rhombohedral NbTiCN in R3m was studied in GGA-PBEsol, where its density of states within about 0.2 eV of the Fermi level equals 0.340 states/eV per atom. The (010) surface of Hf2TiC3 in Cmmm (13.5 Å film) was studied in GGA-PBEsol, where its density of states within about 0.2 eV of the Fermi level equals 0.160 states/eV per atom. Within PBEsol+D3(BJ), θ-CuAl2 (100) in I4/mcm (9.1 Å film) (remark: doubtful) is found to have a density of states within about 0.2 eV of the Fermi level of 0.385 states/eV per atom. trigonal Al3AuCo (11-20) in P3m1 (8.2 Å film) was studied in GGA-PBE, where its density of states within about 0.2 eV of the Fermi level equals 0.410 states/eV per atom.